Within HSE06, the Sn_Hf–Sn_Hf pair in baddeleyite-type HfO2 (charge -1, spin 1/2, about C1 symmetry, nucleus: O with 2 Hf at 2.02 to 2.10 Å and 1 Sn at 2.09 Å, 2.09 Å from the atom with the most spin) (remark: this charge is never the stable one) is found to have a ¹⁷O HFC principal value Aii (lowest in magnitude) of -57.4 MHz, a ¹⁷O principal hyperfine coupling constant (middle by magnitude) of -57.9 MHz, a largest-magnitude principal value of the ¹⁷O hyperfine tensor of -84.7 MHz and an A_iso^core(¹⁷O) of 6.39 MHz. Within HSE06, the Ge_Al–Ge_Al pair in corundum (Al2O3) (charge -1, spin 1/2, about C1 symmetry, nucleus: O with 3 Al at 1.85 to 1.98 Å and 1 Ge at 2.14 Å, 2.14 Å from the atom with the most spin) (remark: this charge is never the stable one) is found to have a ¹⁷O HFC principal value Aii (lowest in magnitude) of -33.6 MHz, a ¹⁷O principal hyperfine coupling constant (middle by magnitude) of -33.7 MHz, a largest-magnitude principal value of the ¹⁷O hyperfine tensor of -58.2 MHz and an A_iso^core(¹⁷O) of 6.00 MHz.